Calculated properties

PET-MAD-S 1.6 (machine-learned potential) gives a neutral Li interstitial in 1T-LiTiS2 (space group P-3m1) (36-atom cell, from the pure elements) a formation energy of -0.17 eV. PET-MAD-S 1.6 (machine-learned potential) predicts that neutral tantalum on the zirconium site in tantalum zirconium sulfide (TaZrS4) (space group #10) (relative to the pure elements, supercell of 24 atoms) (remark: doubtful: it includes the strain energy of another functional's geometry) has a formation energy of 1.78 eV. PBE+D3(BJ) gives a neutral sulfur-site vacancy (site 4 of 4) in niobium tungsten molybdenum sulfide (NbW2MoS8) (space group #25) (relative to the pure elements, supercell of 24 atoms) a formation energy of 3.66 eV. PET-MAD-S 1.6 (machine-learned potential) predicts that neutral nitrogen at an interstitial site in Y3Au4 intermetallic (space group #148) (supercell of 28 atoms, under gold-rich conditions) has a formation energy of -0.49 eV.